Simulation summary

Formula, Space group, Case, Theory, Remark, Total spin moment ms of the cell [μ_B], Highest spin magnetic moment among all atomic sites [μ_B]
MgPbSnSe3, "P3m1, #156", "neutral antisite Pb on the Se sublattice (PbSe) (next to 3 Mg and 3 Sn), 54-atom cell", HLE16, doubtful, 2, 0.385
LiSc2NbO6, "R3, #146", "neutral Sc vacancy (VSc) (site 2 of 2), 40-atom cell", WC, -, 3, 0.742